## NaTlS2 (No. 33)
r2SCANh results
static dielectric constant κ: 10

## β-SeO2
DD-r2SCANH with spin-orbit coupling results
smallest vertical gap relative to the band gap E_g, both from DD-r2SCANH: 0.24 eV